Formula & Case & Theory & Remark & O K-edge XANES onset energy at σ = 0.25 Mb [eV] & Center of gravity of the O K-edge absorption from 528 to 548 eV [eV] & X-ray absorption peak energy E_p (O K edge, 1st of 4 peaks) [eV] & hν at the 2nd of 4 O K-edge absorption maxima [eV] & O K-edge XANES peak position (peak 3 of 4) [eV] & Energy of the 4th of 4 peaks in the oxygen K-edge X-ray absorption spectrum [eV] \\
\hline
amorphous Ga-Zn mixed oxide with a molar Ga-to-Zn ratio of 2:1 & O atom (neighbours Ga at 1.84 Å (which has 4 O), Ga at 1.84 Å (4 O), Zn at 2.05 Å (4 O); 2.13 Å from the defect) at an O vacancy (charge +2; the missing O was bonded to 1 Ga and 2 Zn; nearest metals Ga at 1.9 Å, Zn at 2.9 Å, Ga at 2.9 Å, Zn at 3.0 Å and Zn at 3.1 Å), broadened by 1 eV, energy scale aligned to the experimental peak of ZnO & r2SCAN with a full core hole & such values missed their lab check; a learned potential made the glass & 532.48 & 538.86 & 534.0 & 536.7 & 540.5 & 545.4 \\